First-principles data

We ran DFT (r2SCAN) on the titanium molybdenum selenide TiMo2Se6 (P3m1) (-0.5% biaxial strain in the (0001) plane) and found that its N(E) within ~0.2 eV of EF is 0.146 states/eV per atom.